DFT results

At the r²SCAN+rVV10 level, the reaction N-H* + Ru(tmm)(CO)3 → N-Ru(CO)3(tmm·H)* (Ru(tmm)(CO)3 = tricarbonyl(trimethylenemethane)ruthenium) at a full inhibitor layer of acetylacetone (enol) (bound by Hacac + NH2* → C5H7O2* + NH3; 3.4 per nm²), less one molecule per cell, on amorphous Si3N4 with surface densities of 4.3 NH2 and 4.3 NH per nm² (in-plane cell area 1.16 nm²) (remark: one patch of a glass that a learned potential made; the slab has a lower form) shows a Bader charge of the reacting N atom at the transition state of -1.52 e, a Bader charge of the reacting H atom at the transition state of 0.37 e, a Bader charge of the reacting Ru atom at the transition state of 0.97 e and a Bader charge of the reacting C atom at the transition state of -0.18 e.
According to RPBE-D3//r²SCAN+rVV10, atomic O adsorbed on chlorinated α-Al2O3(0001), with 5.1 terminal Cl and 5.1 bridging OH per nm² (at an adsorbate coverage of 0.73 per square nanometre) (remark: not checked against measurements; at best metastable, as a reacted form is lower in r2SCAN+rVV10; a bond of the surface opens) has an adsorption energy (negative if bound) of -1.69 eV and an adsorption energy (against half a free O2 molecule) of 1.21 eV.
At the r²SCAN + SOC level, ZrAs (Fm-3m) (r2SCAN structure) (remark: the lattice has imaginary phonons at 295 K in one or more functionals) shows a mean Fermi velocity of 7.86 ×10⁵ m/s.
At the r²SCAN with half a core hole level, an O atom (of a hydroxyl; neighbours Zn at 2.01 Å (which has 4 O), Zn at 2.08 Å (5 O), In at 2.36 Å (6 O); H at 0.970 Å; 0.97 Å from the defect) at interstitial H (charge +1; as a hydroxyl; nearest metals Zn at 2.4 Å, Zn at 2.6 Å, Zn at 2.9 Å, In at 2.9 Å and In at 3.4 Å) in amorphous In-Ga-Zn-O (In:Ga:Zn = 1:1:2) (broadening of 1 eV, energy axis shifted so the ZnO peak matches experiment) (remark: such values missed their lab check; a learned potential made the glass) shows an onset of the O K-edge absorption (where the cross-section reaches 0.25 Mb) of 533.60 eV, a centroid of the O K-edge absorption (over 528 to 548 eV) of 539.98 eV, a peak energy of the O K-edge absorption (1st of 4 peaks) of 536.5 eV, a peak energy of the O K-edge absorption (2nd of 4 peaks) of 539.6 eV, a peak energy of the O K-edge absorption (3rd of 4 peaks) of 542.8 eV and a peak energy of the O K-edge absorption (4th of 4 peaks) of 546.7 eV.
According to LAK with a full core hole on r²SCAN geometries, an O atom (neighbours Ga at 1.84 Å (which has 4 O), In at 2.03 Å (5 O), In at 2.21 Å (6 O)) in amorphous In-Ga oxide (In:Ga = 1:1) (defect-free, quenched sample 2, rearranged to a lower form, 1 eV broadening, energy scale calibrated to ZnO's measured peak) (remark: not checked against measurements; a learned potential made the glass) has a peak cross-section of the O K-edge absorption (1st of 2 peaks) of 1.07 Mb and a peak cross-section of the O K-edge absorption (2nd of 2 peaks) of 0.41 Mb.
According to HSE06 on r²SCAN geometries, an O atom (bonded to 1 In, 1 Ga and 1 Zn; 2.85 Å from the defect) at interstitial H (charge -1; as a hydroxyl; nearest metals Zn at 2.3 Å, In at 2.5 Å, Ga at 2.6 Å, In at 2.8 Å and In at 3.4 Å) in amorphous In-Ga-Zn-O (In:Ga:Zn = 3:2:1) (remark: such values missed their lab check; a learned potential made the glass; it may ionize in a larger cell; metals trap two of the electrons, and in HSE06 such forms are almost never as stable as charge +1) has a quadrupole coupling C_Q of ¹⁷O of 4.39 MHz.
At the r²SCAN+rVV10 level, the reaction O-AlMe(OiPr)* + H2O + H2O → O-Al(OH)(OiPr)* + CH4 + H2O (co-reactant's ligand exchange; following O-H* + AlMe2(OiPr) → O-AlMe(OiPr)* + CH4; the grafted Al is bonded to one O and one OH of the surface) on hydroxylated α-cristobalite SiO2(101) with 4.9 single silanols per nm² (in-plane supercell area 1.63 nm²) shows a zero-point correction to the activation barrier (from the adsorbed state) of -0.10 eV, a zero-point correction to the transition-state energy (relative to the separated reactants) of 0.12 eV, a zero-point correction to the co-adsorption energy of both molecules before reaction of 0.23 eV and a zero-point correction to the reaction energy (from the separated reactants to the separated products) of 0.04 eV.
At the harmonic transition-state theory on r²SCAN+rVV10//rev-vdW-DF2 level, the elementary step CH3OH* + F* → CH3O* + HF* on W(110) (remark: the same calculation in rev-vdW-DF2 missed its lab check on barriers; a lower minimum lies just before the saddle) shows a log10 of the forward rate constant in s⁻¹ (200 °C, per site at unit coverages) of 8.5, a log10 of the forward rate constant in s⁻¹ (300 °C, per site at unit coverages) of 9.3 and a log10 of the forward rate constant in s⁻¹ (400 °C, per site at unit coverages) of 9.9.